Computed values

The (100) facet of Al3CoNi3 in Imm2, orthorhombic (t_film = 4.0 Å) was studied in r2SCAN, where its surface energy equals 2.11 J/m².
Within r2SCAN, a neutral phosphorus vacancy defect (site 8 of 8) in ordered In0.125Ga0.375Al0.5P in R3m, rhombohedral (48 atoms per supercell) is found to have a mean outward shift of the defect site's first shell of neighbours of -0.276 Å and a largest shift of a host atom of 0.433 Å.
Within r2SCAN, TiAgAl2 in I-4m2 is found to have a density of states within about 0.2 eV of the Fermi level of 0.734 states/eV per atom and a mean Fermi velocity of 4.079 10⁵ m/s.
Cd2GaLiS4 in I-42m, tetragonal was studied in r2SCAN-L, where its energy of formation equals -0.97 eV per atom.
Neutral interstitial boron in GeNi5PtSi5 in Pm, monoclinic (24-atom cell, μi = μi(pure element)) was studied in r2SCAN, where its defect formation energy equals 2.42 eV.
MgPd3Y2 in P4/mmm, tetragonal was studied in WC, where its density of states within about 0.4 eV of the Fermi level equals 0.477 states/eV per atom.
Within HISS, an atomically thin sheet of silicon(II) sulfide (SiS) in Cmc21, orthorhombic (2L) (remark: doubtful: this k-mesh is coarse for a metal) is found to have an electron affinity of 4.54 eV.
Within r2SCAN, a germanium-for-arsenic substitution (next to 4 In) in ordered In0.75Ga0.25P0.25As0.75 in P1, triclinic (1 out of 12) is found to have a lattice constant a of 4.187 Å, a lattice constant b of 7.308 Å, a lattice constant c of 7.284 Å, a mean distance from the doped site to its 4 nearest neighbours of 2.576 Å and a change in volume per atom of 0.064 %.
A neutral palladium vacancy defect in CaMg11Pd in C2/m, monoclinic (52 atoms per supercell) was studied in HISS, where its density of states within about 0.4 eV of the Fermi level equals 0.406 states/eV per atom.
K2UF6 in P-62m was studied in PBEsol, where its lattice constant a equals 6.545 Å and its lattice constant c equals 3.683 Å. When it is measured, a = 6.54 Å (β1-Na2ThF6 type).
Within PBEsol, La3Ni2RhSn3 in P-62m, hexagonal is found to have a density of states within about 0.2 eV of the Fermi level of 0.449 states/eV per atom, a shear modulus (Hill average) of 46.42 GPa, a Young's modulus (Hill average) of 119.9 GPa, an elastic constant C11 of 144.0 GPa, an elastic constant C12 of 55.68 GPa and an elastic constant C13 of 78.32 GPa.
InPd2Pt6 in Imm2, orthorhombic was studied in vdW-DF-C09 (remark: doubtful: it includes the strain energy of another functional's geometry), where its energy of mixing from Pt8In and Pd8In in the I4/mmm structure equals -20.33 meV/atom.
Within HSE06, a neutral Au vacancy in CrAuSe4 in P2/m (24-atom cell, from the pure elements) (remark: doubtful: it includes the strain energy of another functional's geometry) is found to have a defect formation energy of 1.79 eV.
Within BLYP, a neutral nickel vacancy defect in F6NiPt in R-3, rhombohedral (32-atom cell, μi = μi(pure element)) (remark: doubtful: it includes the strain energy of another functional's geometry) is found to have a defect formation energy of 4.89 eV.
The (110) facet of BiIn2Sb in I-42d, tetragonal (t_film = 4.7 Å) was studied in GW (G0W0 from r2SCAN), where its calculated band gap equals 1.98 eV.
Within r2SCAN+rVV10, an atomically thin sheet of ClIPdSe in P-1, triclinic (2L) (remark: doubtful: the cells may differ in a second way, such as a distortion that only some of them made, so their differences needn't come from the stated change) is found to have an ionization potential of 5.98 eV.
Within SOGGA, GaPd2Sr in P63/mmc, hexagonal is found to have a density of states within about 0.2 eV of the Fermi level of 0.469 states/eV per atom.
AgCaGaMgSe4 in I-4, tetragonal was studied in r2SCAN, where its volume equals 27.6 Å³ per atom.
Within WC, the (100) facet of Al2AuZr2 in P4/mbm, tetragonal (t_film = 19.7 Å) is found to have a density of states within about 0.2 eV of the Fermi level of 0.521 states/eV per atom.
La5PtZn4 in P4/mmm, tetragonal was studied in r2SCAN+SOC (remark: doubtful: it includes the strain energy of another functional's geometry), where its energy of formation equals -0.49 eV per atom.
Within LDA, the (0001) facet of In3Rh2 in P-3m1, trigonal (t_film = 21.9 Å) is found to have a density of states within about 0.2 eV of the Fermi level of 0.548 states/eV per atom.
Within PBEsol, neutral tellurium on the palladium site (site 1 of 5) in CrPd14Te in P4/mmm, tetragonal (32-atom cell, μi = μi(pure element)) is found to have a defect formation energy of -0.88 eV.
A neutral V vacancy (site 2 of 3) in V3W3N4 in P4mm (40-atom cell) was studied in PBEsol, where its density of states within about 0.4 eV of the Fermi level equals 0.495 states/eV per atom.
Cu substituting for Fe in FeCo2 in P-3m1 (1 in 12) was studied in PBEsol, where its density of states within about 0.4 eV of the Fermi level equals 1.056 states/eV per atom, its spin polarisation near the Fermi level equals -67.57 %, its net spin moment of the cell equals 70.59 μB and its largest spin moment on one atom equals 2.697 μB.